Simulation summary

Formula & Symmetry & Case & Theory & Remark & Formation energy [eV] \\
\hline
CsAgZrF6 & P312 & neutral H interstitial, 27-atom cell, from the pure elements & r2SCAN & - & 1.58 \\
Pd$_2$InF$_8$ & C2/m & V$_{F}^{0}$ (site 3 of 3), relative to the pure elements, supercell of 33 atoms & PET-MAD-S 1.6 (machine-learned potential) & - & 2.92 \\
Sc$_2$CrSbO$_8$ & Cmmm & Li$_{i}^{0}$, relative to the pure elements, supercell of 24 atoms & LDA & doubtful: it includes the strain energy of another functional's geometry & -3.20 \\
H$_2$CuFe$_2$As$_2$O$_{10}$ & P$\bar{1}$ & Cu$_{i}^{0}$, relative to the pure elements, supercell of 34 atoms & r2SCAN & not the ground state; doubtful & 0.72 \\
Ag$_9$In$_2$Ga & P4/mmm & V$_{Ag}^{0}$ (site 4 of 4), relative to the pure elements, supercell of 24 atoms & PET-OMat-S (machine-learned potential) & - & 0.42 \\
La$_9$ScSn$_2$ & P4/mmm & V$_{Sn}^{0}$, relative to the pure elements, supercell of 24 atoms & PET-OMat-S (machine-learned potential) & - & 3.21 \\
CsAuTe$_2$Se & C2/c & V$_{Cs}^{0}$, relative to the pure elements, supercell of 40 atoms & PBEsol & - & 2.89 \\
ScAlNb2O8 & Cm & neutral Nb interstitial, 36-atom cell, from the pure elements & LDA & doubtful: it includes the strain energy of another functional's geometry & 1.83 \\
Zr$_6$RuIn & R$\bar{3}$ & V$_{Ru}^{0}$, relative to the pure elements, supercell of 32 atoms & r2SCAN+D3(BJ) & doubtful: it includes the strain energy of another functional's geometry & 2.95 \\
MgZnSiO$_4$ & C2/m & V$_{Mg}^{0}$ (site 1 of 2), relative to the pure elements, supercell of 28 atoms & r2SCAN & - & 8.87 \\
ScAgGa & P-6m2 & neutral Ag-on-Ga antisite, 36-atom cell, from the pure elements & r2SCAN+SOC & - & 1.12 \\
Pd7Te & Fm-3m & neutral Te vacancy, 32-atom cell, Te-rich & r2SCAN & - & 2.14 \\
Cu2HgBr3I & Cm & neutral Br vacancy (site 1 of 2), 35-atom cell, from the pure elements & PBEsol & - & 1.73 \\
Ge$_3$Si$_2$C & P3m1 & Ge$_{C}^{0}$, relative to the pure elements, supercell of 54 atoms & LDA & doubtful: it includes the strain energy of another functional's geometry & -2.69 \\
InGa$_5$AlSb$_7$ & Cm & V$_{Sb}^{0}$ (site 4 of 7), relative to the pure elements, supercell of 28 atoms & PET-OMat-S (machine-learned potential) & - & 1.94 \\
BaIrRhB$_2$ & I$\bar{4}$m2 & Ir$_{i}^{0}$, relative to the pure elements, supercell of 25 atoms & r2SCAN-L & doubtful: it includes the strain energy of another functional's geometry & 0.23 \\